Computed values

r²SCAN run on BaLu2O4 (#227), on the lattice of BaY2O4 finished: ⟨d_NN⟩ = 2.326 angstrom, mean distance between the lutetium site and the 6 closest atoms = 2.291 angstrom
HSE run on KNaTa2O6 (Fm-3m) finished: calculated direct gap E_g,dir = 3.606 eV
HSE run on Ba2SSe (R3m) finished: calculated direct gap E_g,dir = 3.266 eV
r²SCAN run on ScAuCu (Cmcm) finished: ΔE_f = -0.57 eV atom⁻¹
DFT-LDA run on Ta5Fe (#123), +2.4% biaxial strain in the (100) plane finished: magnetic moment per atom = 0.05 μ_B/atom
r²SCAN run on anatase TiO2 (I41/amd), -2% biaxial strain in the (100) plane finished: energy difference ΔE with respect to the unstrained lattice = 10.32 meV/atom, ⟨σ_∥⟩ (tension positive) = -7.236 GPa
r²SCAN run on KRhSe2 (#164), on the lattice of KRhS2 finished: lowest zone-center optical phonon frequency (negative if imaginary) = 135.8 cm⁻¹
rVV10 run on CaMnBrCl5 (#1) finished: ΔE_f = -1.60 eV atom⁻¹
GGA-PBEsol run on Hf2PtNiGe2 (#115) finished: elastic stiffness c33 = 245.4 GPa, elastic stiffness c44 = 87.36 GPa, VRH Poisson's ratio = 0.296, longitudinal sound speed in the polycrystalline material = 4.681 km/s, aggregate shear-wave velocity V_S = 2.522 km/s, θ_D from the mean sound velocity = 322.0 K
PET-OMAD-S (machine-learned potential) run on NbW3 (#123) finished: G_VRH = 97.83 GPa, Young's modulus (Voigt–Reuss–Hill average) = 260.5 GPa, relative energy vs. the Fm-3m polymorph = 10.40 meV/atom, VRH Poisson's ratio = 0.332, longitudinal sound speed in the polycrystalline material = 4.833 km/s, aggregate shear-wave velocity V_S = 2.426 km/s
DFT-LDA run on NiCuS2 (P-4m2) finished: compression modulus = 38 GPa
PET-OMat-S (machine-learned potential) run on ordered In0.5Ga0.5As0.75Sb0.25 (#156), -1% biaxial strain in the (0001) plane (remark: without LO-TO splitting) finished: maximum zone-center phonon frequency (no LO-TO splitting) = 235 cm⁻¹
B3LYP run on AgCuIn2Te4 (#121), -2% biaxial strain in the (001) plane finished: calculated E_g = 0.98 eV
DFT-LDA run on Sn3Te5Se (#146) finished: ΔE_f = -0.15 eV atom⁻¹
PET-MAD-S 1.6+D3(BJ) (machine-learned potential) run on InSiS3 (#162), +1% biaxial strain in the (0001) plane (remark: without LO-TO splitting) finished: maximum zone-center phonon frequency (no LO-TO splitting) = 614 cm⁻¹
GGA-PBEsol run on ordered Sc0.5In0.5N (#156), at 4 GPa (remark: without LO-TO splitting) finished: maximum zone-center phonon frequency (no LO-TO splitting) = 573 cm⁻¹
rVV10 run on SrOCl (#12) (remark: without LO-TO splitting) finished: maximum zone-center phonon frequency (no LO-TO splitting) = 755 cm⁻¹
SevenNet-0+D3(BJ) (machine-learned potential) run on LiSr2AsO (#123) finished: ΔE_f = -1.75 eV atom⁻¹
r²SCAN run on Mg4NbVAs6 (#8) finished: lowest zone-center optical phonon frequency (negative if imaginary) = 49.60 cm⁻¹
GGA-PBEsol run on ordered Sn0.25Si0.25Ge0.5 (#156), at 3 GPa finished: DOS near E_F (about ±0.2 eV) = 0.115 states/eV per atom
HSE06+D3(BJ) run on titanium nitride bromide (#166) finished: lowest zone-center optical phonon frequency (negative if imaginary) = 89.49 cm⁻¹
rev-vdW-DF2 run on SrRuIrAs2 (#119) finished: V/N = 20.0 Å^3/atom
GGA-PBEsol run on Sc2SbTe (P-6m2) finished: bulk resistivity at room temperature = 22.0 μΩ-cm
DFT-LDA run on CsY2TlSe4 (#187) finished: V/N = 28.5 Å^3/atom